zinc-blende cadmium(II) telluride, Nb on the Cd site, 6.25% Nb by DFT-LDA (remark: doubtful: the moment doesn't fit the electron count, so bands are partly filled on this k-mesh) -> computed widest gap near the Fermi level 0.669 eV, computed gap between filled and empty levels 0.000 eV [experiment: undoped CdTe (sphalerite, F-43m): band gap = 1.5 eV (at Γ)]